Simulation summary

At the PBEsol ΔSCF on HSE06 geometries level, a Hf atom (bonded to 7 O at 2.03 to 2.24 Å; 6.3 Å into the orthorhombic HfO2 from the interface) in a stack of interface model of orthorhombic HfO₂(100) on a-SiO₂ (remark: atoms' shifts narrowly missed their lab check; one small model of the interface; the frozen core made Hf's shifts 21% too large in test molecules) shows a ΔE_B(Hf 4f) relative to the average in the orthorhombic HfO₂ interior of 0.07 eV, an initial-state part of the Hf 4f shift (relative to the mean line inside the orthorhombic HfO2) of 0.08 eV and a final-state (screening) part of the Hf 4f shift (relative to the mean line inside the orthorhombic HfO2) of -0.01 eV.